Calculated properties

We ran r2SCAN+rVV10 with HSE06 band edges on P63/mmc Ti2AlC(0001) on Fd-3m ZnCr2O4(111) (remark: this method failed a lab check: a barrier's change between two metals on one substrate) and found that its Schottky barrier to the conduction band is 1.54 eV and its Schottky barrier to the valence band is 2.71 eV.

When the K(110)–orthorhombic perovskite-structured NaTaO3(120) interface is calculated with r2SCAN+rVV10 with HSE06 band edges, the Schottky barrier to the conduction band is -0.43 eV.

We ran r2SCAN with HSE06 band edges on NbIr3 in contact with Ge(110) (remark: this method failed its lab check) and found that its Schottky barrier to the conduction band is 0.51 eV and its Schottky barrier to the valence band is 0.14 eV.

We ran r2SCAN+rVV10 with HSE06 band edges on a Pm-3m YPd3(100) contact on Pnma Mg2SiO4(101) (remark: this method failed a lab check: a barrier's change between two metals on one substrate) and found that its Schottky barrier to the conduction band is 2.16 eV and its Schottky barrier to the valence band is 4.62 eV.

When GdSi2 in contact with β-Ga2O3(001) is calculated with r2SCAN with HSE06 band edges (remark: this method failed its lab check; 4f levels left out), the Schottky barrier to the conduction band is -0.02 eV and the Schottky barrier to the valence band is 4.21 eV.

We ran r2SCAN with HSE06 band edges on ScP in contact with GaN(10-10) (remark: this method failed its lab check) and found that its Schottky barrier to the conduction band is 1.13 eV and its Schottky barrier to the valence band is 2.03 eV.

When VPt2 in contact with α-Ga2O3(0001) is calculated with r2SCAN with HSE06 band edges (remark: this method failed its lab check), the Schottky barrier to the conduction band is 0.91 eV and the Schottky barrier to the valence band is 3.72 eV.

We ran r2SCAN+rVV10 with HSE06 band edges on R-3m Bi4Se3(0001) on P42/nmc HfO2(101) (remark: this method failed a lab check: a barrier's change between two metals on one substrate) and found that its Schottky barrier to the conduction band is 2.21 eV and its Schottky barrier to the valence band is 4.09 eV.

When TaAl3 on CdTe(001) is calculated with r2SCAN with HSE06 band edges (remark: this method failed its lab check), the Schottky barrier to the conduction band is 0.25 eV and the Schottky barrier to the valence band is 0.99 eV.

We ran r2SCAN with HSE06 band edges on Hf3Ge2 in contact with CdZnTe2(001) (remark: this method failed its lab check) and found that its Schottky barrier to the conduction band is 0.97 eV and its Schottky barrier to the valence band is 0.50 eV.

We ran r2SCAN+rVV10 with HSE06 band edges on the CuAu(101)–Si-ended X1 oxyorthosilicate-structured La2SiO5(010) interface and found that its Schottky barrier to the conduction band is 2.61 eV.

We ran r2SCAN with HSE06 band edges on NiB on GaP(110) (remark: this method failed its lab check) and found that its Schottky barrier to the conduction band is 1.27 eV and its Schottky barrier to the valence band is 0.97 eV.